r2SCAN meta-GGA run on Ruddlesden-Popper Sr₂HfO₄ (I4/mmm) finished: average volume per atom = 15.2 Å³ per atom
r2SCAN meta-GGA run on Ni₃CuH (Pm3̄m) finished: average volume per atom = 9.0 Å³ per atom
vdW-DF-cx run on Cs₂La₂Te₃ (R3̄m) finished: average volume per atom = 45.7 Å³ per atom
r2SCAN meta-GGA run on Ga₁₀Si₂O₁₉ (Cmc2₁) finished: average volume per atom = 11.8 Å³ per atom